Calculated properties

formula, space group, system, theory, remark, defect formation energy [eV]
AlZnPdBa, "R3m, No. 160", "neutral palladium-on-zinc antisite defect (Pd_Zn), 32-atom supercell, referenced to the pure elements", PBEsol, -, -0.47
Hf2NbTe6, -, "neutral Te vacancy (next to 1 Hf and 2 Nb) in a sheet, 27-atom cell, from the pure elements", PET-MAD-S 1.6 (machine-learned potential), -, 1.73
ZrHf2Co6Si6, "C2/m, No. 12", "neutral hafnium-site vacancy (V_Hf), 30-atom supercell, referenced to the pure elements", r2SCAN+rVV10, -, 4.28
Pb2SSe, "Cm, No. 8", "neutral sulfur-site vacancy (V_S) (site 2 of 3), 36-atom supercell, referenced to the pure elements", r²SCAN, -, 2.51
iodine monochloride, "Cm, No. 8", "neutral chlorine-site vacancy (V_Cl) (1-fold site), 32-atom simulation cell, I-rich chemical potentials", HSE06+D3(BJ), doubtful: it includes the strain energy of another functional's geometry, 0.40
Cu3Ba4O6Se, "Im-3m, No. 229", "neutral interstitial argon atom (Ar_i), 28-atom supercell, referenced to the pure elements", r2SCAN+rVV10, -, 4.15
Co6Sc2B, "Fm-3m, No. 225", "neutral boron-on-cobalt antisite defect (B_Co), 36-atom supercell, referenced to the pure elements", r²SCAN, doubtful, -2.57
La2ScPt3Si4, P-4m2, "neutral Pt interstitial, 30-atom cell, from the pure elements", MACE-MPA-0 (machine-learned potential), -, 0.92
Al5Ga2Sb7, "I-4m2, No. 119", "neutral antimony-site vacancy (V_Sb) (site 4 of 4), 28-atom supercell, referenced to the pure elements", SG4, doubtful: it includes the strain energy of another functional's geometry, 2.90
KMgH9C2O10, P-1, "neutral H vacancy (site 4 of 5), 46-atom cell, from the pure elements", PBEsol, -, 3.43
ZnCd5STe5, "P3m1, No. 156", "neutral sulfur-on-tellurium antisite defect (S_Te) (site 2 of 5), 36-atom supercell, referenced to the pure elements", WC, doubtful: it includes the strain energy of another functional's geometry, 0.00
Ir2Nb2Ca, "I4/mmm, No. 139", "neutral niobium-site vacancy (V_Nb), 25-atom supercell, referenced to the pure elements", PET-MAD-S 1.6 (machine-learned potential), -, 2.02
Ti2HfTe6, -, "neutral titanium-site vacancy (V_Ti) in a sheet, 36-atom supercell, referenced to the pure elements", r²SCAN, doubtful, 4.53
double perovskite RuLa2LiO6, -, "neutral oxygen self-interstitial (O_i), 40-atom supercell, referenced to the pure elements", r2SCAN+rVV10, not the ground state, 1.74
Ca3LaAl8, R3m, "neutral Al vacancy (site 4 of 4), 48-atom cell, from the pure elements", r2SCAN+SOC, -, 1.49
ZnMg3O4, "C2/m, No. 12", "neutral zinc-on-magnesium antisite defect (Zn_Mg) (site 2 of 3), 32-atom supercell, referenced to the pure elements", WC, doubtful: it includes the strain energy of another functional's geometry, 2.46
Ru12Mo3W, "P-6m2, No. 187", "neutral ruthenium-site vacancy (V_Ru) (next to 3 Mo, 8 Ru and 1 W), 48-atom supercell, referenced to the pure elements", r2SCAN+D3(BJ)-ATM+SOC, doubtful: it includes the strain energy of another functional's geometry, 2.88
BaSr8As6, R-3, "neutral Sr vacancy (12-fold site), 30-atom cell, from the pure elements", SevenNet-0+D3(BJ) (machine-learned potential), doubtful: it relaxed to a cell whose proportions differ from the given one's by over 8%, 2.46
Ge6S3SeTe2, "Pm, No. 6", "neutral tellurium-site vacancy (V_Te) (site 2 of 2), 24-atom supercell, referenced to the pure elements", HSE06, doubtful: it includes the strain energy of another functional's geometry, 1.55
PbKP, "P63mc, No. 186", "neutral potassium-on-lead antisite defect (K_Pb), 24-atom supercell, referenced to the pure elements", vdW-DF2, doubtful: it includes the strain energy of another functional's geometry, 1.16
Cu2PtFe, "I-4m2, No. 119", "neutral iron-site vacancy (V_Fe), 32-atom supercell, referenced to the pure elements", SevenNet-0 (machine-learned potential), -, 0.58
Heusler NbCo2Al, Fm-3m, "neutral Nb-on-Co antisite, 32-atom cell, from the pure elements", HSE06, doubtful: it includes the strain energy of another functional's geometry, 3.34
Fe10GaAl5, C2, "neutral Fe vacancy (11-fold site), 32-atom cell, from the pure elements", HSE06, doubtful: it includes the strain energy of another functional's geometry, -1.20
Co6BSi2, "P-62m, No. 189", "neutral boron self-interstitial (B_i), 27-atom supercell, referenced to the pure elements", MACE-MPA-0 (machine-learned potential), -, 1.35